Calculated properties

1. indium(III) phosphide (InP), P-site B (B_P), neutral, 2 unpaired electrons: r2SCAN + T-matrix and Boltzmann transport (remark: this method missed its lab check; leaves out scattering by the defect's spin or reorientation; rough, as its electronic state depends on the k-points; sensitive to a small gap between the defect's levels) lattice thermal conductivity at 300 K for a defect concentration of 1 × 10¹⁷ cm⁻³ 63.7 W/(m·K), lattice thermal conductivity (LTC) with 1 × 10^18 defects/cm^3 at T = 300 K 59.7 W/(m·K), lattice thermal conductivity at 300 K for a defect concentration of 1 × 10¹⁹ cm⁻³ 42.4 W/(m·K), κ_latt(300 K) at a defect concentration of 1×10²⁰ cm⁻³ 16.7 W/(m·K)
2. zinc-blende GeSi (F-43m), Au on Si's site, ordered model, charge +1, no free-carrier scattering: HSE06 (partly with r2SCAN force constants) + T-matrix and Boltzmann transport (remark: the same calculation in r2SCAN missed its lab check on dopants that give free carriers; rough, as its electronic state depends on the k-points; the real, disordered material conducts heat much less well; rough, as an atom is too loosely held to be harmonic; the force constants are rough) lattice thermal conductivity at 300 K for a defect concentration of 1 × 10¹⁷ cm⁻³ 125 W/(m·K), lattice thermal conductivity (LTC) with 1 × 10^18 defects/cm^3 at T = 300 K 101 W/(m·K), lattice thermal conductivity at 300 K for a defect concentration of 1 × 10¹⁹ cm⁻³ 58.3 W/(m·K), κ_latt(300 K) at a defect concentration of 1×10²⁰ cm⁻³ 17.0 W/(m·K)
3. indium(III) nitride (InN), In-site Zr (Zr_In), charge +1, no free-carrier scattering, averaged over directions: PBEsol (partly with r2SCAN force constants) + T-matrix and Boltzmann transport (remark: the same calculation in r2SCAN missed its lab check on dopants that give free carriers; the defect's scattering is probably a little low; the host's gap nearly or wholly closes in this functional) lattice thermal conductivity at 300 K for a defect concentration of 1 × 10¹⁷ cm⁻³ 112 W/(m·K), lattice thermal conductivity (LTC) with 1 × 10^18 defects/cm^3 at T = 300 K 111 W/(m·K), lattice thermal conductivity at 300 K for a defect concentration of 1 × 10¹⁹ cm⁻³ 105 W/(m·K), κ_latt(300 K) at a defect concentration of 1×10²⁰ cm⁻³ 79.8 W/(m·K), k_L (300 K, defect conc. 1e21 cm⁻³) 39.1 W/(m·K)
4. ZnInGaO4 (R3m), Pb on Ga's site, ordered model, charge +1, no free-carrier scattering, 1e20 defects/cm³, averaged over directions: PBEsol (partly with r2SCAN force constants) + T-matrix and Boltzmann transport (remark: the same calculation in r2SCAN missed its lab check on dopants that give free carriers; the defect's scattering is probably a little low; the real, disordered material conducts heat much less well) LTC at 300 K with the defect modelled solely by changes in interatomic force constants 20.8 W/(m·K)
5. corundum (aluminum oxide), Al-site vanadium, neutral, 2 unpaired electrons, 1e20 defects/cm³: r2SCAN + T-matrix and Boltzmann transport (remark: this method missed its lab check; leaves out scattering by the defect's spin or reorientation) lattice thermal conductivity perpendicular to the c axis at 300 K 35.7 W/(m·K), phonon thermal conductivity parallel to the c-axis at T = 300 K 36.6 W/(m·K)
6. zinc(II) oxide (ZnO), Zn-site Ag (Ag_Zn), charge -1, no free-carrier scattering, 1e20 defects/cm³, averaged over directions: r2SCAN + T-matrix and Boltzmann transport (remark: this method missed its lab check on dopants that give free carriers; the defect's scattering is probably a little low; rough, as an atom is too loosely held to be harmonic) LTC at 300 K with the defect modelled solely by changes in interatomic force constants 27.9 W/(m·K)
7. beta-silicon nitride, P interstitial (Pᵢ), charge +2, 1 unpaired electron, no free-carrier scattering, averaged over directions: HSE06 (partly with r2SCAN force constants) + T-matrix and Boltzmann transport (remark: the same calculation in r2SCAN missed its lab check on dopants that give free carriers; the defect's scattering is probably a little low; leaves out scattering by the defect's spin or reorientation; this method makes the pure crystal's conductivity far too high) lattice thermal conductivity at 300 K for a defect concentration of 1 × 10¹⁷ cm⁻³ 204 W/(m·K), lattice thermal conductivity (LTC) with 1 × 10^18 defects/cm^3 at T = 300 K 201 W/(m·K), lattice thermal conductivity at 300 K for a defect concentration of 1 × 10¹⁹ cm⁻³ 177 W/(m·K), κ_latt(300 K) at a defect concentration of 1×10²⁰ cm⁻³ 102 W/(m·K), k_L (300 K, defect conc. 1e21 cm⁻³) 38.0 W/(m·K)
8. aluminum arsenide (AlAs), Al-site Cr (Cr_Al), charge -1, 4 unpaired electrons, no free-carrier scattering, 1e20 defects/cm³: r2SCAN + T-matrix and Boltzmann transport (remark: this method missed its lab check on dopants that give free carriers; leaves out scattering by the defect's spin or reorientation) LTC at 300 K with the defect modelled solely by its mass difference ΔM 79.7 W/(m·K)
9. aluminum antimonide (AlSb), Al-site W (W_Al), charge +1, 2 unpaired electrons, no free-carrier scattering, 1e20 defects/cm³: PBEsol (partly with r2SCAN force constants) + T-matrix and Boltzmann transport (remark: the same calculation in r2SCAN missed its lab check on dopants that give free carriers; the defect's scattering is probably a little low; leaves out scattering by the defect's spin or reorientation) lattice thermal conductivity at 300 K with a boundary scattering length of 20 nm 3.58 W/(m·K), lattice thermal conductivity at 300 K with a boundary scattering length of 100 nm 6.68 W/(m·K), lattice thermal conductivity at 300 K with a boundary scattering length of 1000 nm 11.1 W/(m·K)
10. cubic boron arsenide, Cl interstitial (Clᵢ), charge +1, no free-carrier scattering, 1e20 defects/cm³: PBEsol (partly with r2SCAN force constants) + T-matrix and Boltzmann transport (remark: the same calculation in r2SCAN missed its lab check on dopants that give free carriers; from a small supercell, whose images affect the defect strongly; rough, as an atom is too loosely held to be harmonic) lattice thermal conductivity at 300 K with a boundary scattering length of 20 nm 17.5 W/(m·K), lattice thermal conductivity at 300 K with a boundary scattering length of 100 nm 44.1 W/(m·K), lattice thermal conductivity at 300 K with a boundary scattering length of 1000 nm 84.3 W/(m·K)
11. gallium(III) phosphide (GaP), C interstitial (Cᵢ), charge +1, 1 unpaired electron, no free-carrier scattering, 1e20 defects/cm³: PBEsol (partly with r2SCAN force constants) + T-matrix and Boltzmann transport (remark: the same calculation in r2SCAN missed its lab check on dopants that give free carriers; the defect's scattering is probably a little low; leaves out scattering by the defect's spin or reorientation; from a small supercell, whose images affect the defect strongly) κ_lat at 300 K with defect-induced IFC changes alone (defect mass set to zero) 32.0 W/(m·K)
12. 4H-silicon carbide, C-site Ca (Ca_C), 4H polytype, hexagonal (h) C site, charge +3, 1 unpaired electron, Ca relaxed off the site, no free-carrier scattering, 1e20 defects/cm³, averaged over directions: PBEsol (partly with r2SCAN force constants) + T-matrix and Boltzmann transport (remark: the same calculation in r2SCAN missed its lab check on dopants that give free carriers; the defect's scattering is probably a little low; leaves out scattering by the defect's spin or reorientation; may not be converged in the phonon mesh; rough, as its electronic state depends on the k-points) LTC at 300 K with the defect modelled solely by changes in interatomic force constants 138 W/(m·K)
13. ZnTe (F-43m), F on Te's site, charge +1, F relaxed off the site, no free-carrier scattering, 1e20 defects/cm³: HSE06 (partly with r2SCAN force constants) + T-matrix and Boltzmann transport (remark: the same calculation in r2SCAN missed its lab check on dopants that give free carriers; the defect's scattering is probably a little low) lattice thermal conductivity at 300 K with a boundary scattering length of 20 nm 2.00 W/(m·K), lattice thermal conductivity at 300 K with a boundary scattering length of 100 nm 3.31 W/(m·K), lattice thermal conductivity at 300 K with a boundary scattering length of 1000 nm 5.17 W/(m·K)
14. corundum-type gallium(III) oxide, Ga-site Fe (Fe_Ga), charge +2, 3 unpaired electrons, no free-carrier scattering, 1e20 defects/cm³, averaged over directions: HSE06 (partly with r2SCAN force constants) + T-matrix and Boltzmann transport (remark: the same calculation in r2SCAN missed its lab check on dopants that give free carriers; the defect's scattering is probably a little low; leaves out scattering by the defect's spin or reorientation) LTC at 300 K with the defect modelled solely by changes in interatomic force constants 13.3 W/(m·K)
15. aluminum nitride (AlN), As interstitial (Asᵢ), neutral, 1 unpaired electron, 1e20 defects/cm³, averaged over directions: r2SCAN + T-matrix and Boltzmann transport (remark: this method missed its lab check; leaves out scattering by the defect's spin or reorientation) κ_lat at 300 K with defect-induced IFC changes alone (defect mass set to zero) 135 W/(m·K)
16. cubic indium(III) oxide, In-site Zn (Zn_In), C2-symmetric In site, charge +3, 2 unpaired electrons, no free-carrier scattering, 1e20 defects/cm³: r2SCAN + T-matrix and Boltzmann transport (remark: this method missed its lab check on dopants that give free carriers; the defect's scattering is probably a little low; leaves out scattering by the defect's spin or reorientation; rough, as an atom is too loosely held to be harmonic; sensitive to a small gap between the defect's levels) lattice thermal conductivity at 300 K with a boundary scattering length of 20 nm 3.13 W/(m·K), lattice thermal conductivity at 300 K with a boundary scattering length of 100 nm 4.51 W/(m·K), lattice thermal conductivity at 300 K with a boundary scattering length of 1000 nm 6.35 W/(m·K)
17. magnesia (MgO), Mg-site Bi (Bi_Mg), charge +3, no free-carrier scattering: PBEsol (partly with r2SCAN force constants) + T-matrix and Boltzmann transport (remark: the same calculation in r2SCAN missed its lab check on dopants that give free carriers; the defect's scattering is probably a little low) lattice thermal conductivity at 300 K for a defect concentration of 1 × 10¹⁷ cm⁻³ 54.2 W/(m·K), lattice thermal conductivity (LTC) with 1 × 10^18 defects/cm^3 at T = 300 K 53.7 W/(m·K), lattice thermal conductivity at 300 K for a defect concentration of 1 × 10¹⁹ cm⁻³ 49.5 W/(m·K), κ_latt(300 K) at a defect concentration of 1×10²⁰ cm⁻³ 32.2 W/(m·K), k_L (300 K, defect conc. 1e21 cm⁻³) 10.7 W/(m·K)
18. BN (F-43m), interstitial Al, charge +1, no free-carrier scattering: PBEsol (partly with r2SCAN force constants) + T-matrix and Boltzmann transport (remark: the same calculation in r2SCAN missed its lab check on dopants that give free carriers; the defect's scattering is probably a little low; from a small supercell, whose images affect the defect strongly) lattice thermal conductivity at 300 K for a defect concentration of 1 × 10¹⁷ cm⁻³ 861 W/(m·K), lattice thermal conductivity (LTC) with 1 × 10^18 defects/cm^3 at T = 300 K 805 W/(m·K), lattice thermal conductivity at 300 K for a defect concentration of 1 × 10¹⁹ cm⁻³ 556 W/(m·K), κ_latt(300 K) at a defect concentration of 1×10²⁰ cm⁻³ 220 W/(m·K)
19. tetragonal rutile stannic oxide, Sn-site Be (Be_Sn), charge -2, Be relaxed off the site, no free-carrier scattering, 1e20 defects/cm³, averaged over directions: HSE06 (partly with r2SCAN force constants) + T-matrix and Boltzmann transport (remark: the same calculation in r2SCAN missed its lab check on dopants that give free carriers; the defect's scattering is probably a little low) lattice thermal conductivity at 300 K with a boundary scattering length of 20 nm 9.17 W/(m·K), lattice thermal conductivity at 300 K with a boundary scattering length of 100 nm 14.7 W/(m·K), lattice thermal conductivity at 300 K with a boundary scattering length of 1000 nm 21.6 W/(m·K)
20. gallium(III) nitride (GaN), Ga-site Au (Au_Ga), charge -2, no free-carrier scattering, 1e20 defects/cm³, averaged over directions: PBEsol (partly with r2SCAN force constants) + T-matrix and Boltzmann transport (remark: the same calculation in r2SCAN missed its lab check on dopants that give free carriers; from a small supercell, whose images affect the defect strongly; rough, as an atom is too loosely held to be harmonic) LTC at 300 K with the defect modelled solely by its mass difference ΔM 105 W/(m·K)
21. cubic diamond (carbon), Mo substitutional (Mo_C), charge +2, Mo relaxed off the site, no free-carrier scattering, 1e20 defects/cm³: PBEsol (partly with r2SCAN force constants) + T-matrix and Boltzmann transport (remark: the same calculation in r2SCAN missed its lab check on dopants that give free carriers; from a small supercell, whose images affect the defect strongly) LTC at 300 K with the defect modelled solely by its mass difference ΔM 557 W/(m·K), LTC at 300 K with the defect modelled solely by changes in interatomic force constants 698 W/(m·K)